DFT results

cadmium oxide (CdO) (space group Fm3̄m, No. 225) by rSCAN → longitudinal speed of sound in a polycrystal 5.223 km/s, transverse speed of sound in a polycrystal 2.573 km/s, elastic Debye temperature 364.6 K [experimental value: Debye temperature = 450 K]
hafnium tin oxide (HfSnO₄) (space group Cmmm, No. 65), (100) surface, 6.7-Å-thick slab by DFT-LDA → surface energy 1.09 J/m²
titanium bromide (TiBr₃), 2D sheet by DFT (PBE) (remark: doubtful: a reported test of magnetic order or of stability may not show what is said of it) → height between the outermost atoms 3.010 Å
4H-Ge (space group P63/mmc), As substituting for Ge (site 1 of 2), 1 in 32 by DFT (PBE) → calculated gap between filled and empty levels 0.000 eV
ordered Ga₀.₆Al₀.₄P (space group R3m, No. 160), (112̄0) surface, 3.9-Å-thick slab by PBE+D3 → ionization potential 5.95 eV
lithium manganese niobium oxide (LiMnNbO₄) (space group P4₃22, No. 95), neutral lithium-on-manganese antisite (Li_{Mn}), vs. pure elements, 28 atoms/cell by DFT (PBE) → formation energy -1.47 eV
manganese ruthenium phosphide (MnRuP₂) (space group Pmn2₁, No. 31) by DFT (PBEsol) → lattice constant a 2.950 Å, lattice constant b 5.447 Å, lattice constant c 6.011 Å, density 7.496 g/cm³, mean distance to the nearest neighbour 2.291 Å, shortest distance between two atoms 2.276 Å
Zr2HfPbSi2O12 (space group C2) by HSE06 hybrid DFT → calculated band gap 4.10 eV